Simulation summary

crystal	theory	remark	result
Mo2C contact on GaAs(001)	r2SCAN with HSE06 band edges	this method failed a lab check: a barrier's change between two contacts on one III–V crystal; this method failed a lab check: a barrier's change between two nitrides or other such compounds on Si or Ge	E_c − E_F at the interface 0.669 eV; E_F − E_v at the interface 0.556 eV
Co(0001) on SrO-ended SrTiO3(001) (cubic perovskite structure)	r2SCAN+rVV10 with HSE06 band edges	-	E_c − E_F at the interface 0.665 eV